Calculated properties

Crystal & Symmetry & Theory & Formation enthalpy [eV per atom] \\
\hline
Ru3 Si1 Y2 & P6_3/mmc, hexagonal & r2SCAN & -0.52 \\
ordered Ba0.5Ca0.5Te & I4_1/amd, tetragonal & r²SCAN+rVV10 & -1.96 \\
La1 Mo1 O6 Sr1 Ti1 & P-1, triclinic & r2SCAN & -3.14 \\
LiV4O5 & Pm & r²SCAN+U & -2.25 \\
As1 Mn1 Tl1 & P4/nmm, tetragonal & PBE & -0.11 \\
B1 Ba3 N3 & P4/mmm, tetragonal & r²SCAN+rVV10 & -1.06 \\
Hf3 S1 Te4 & P-3m1, trigonal & r²SCAN+rVV10 & -1.11 \\
H6 Mg1 Mn1 Rb2 & P-3m1, trigonal & r2SCAN & -0.26 \\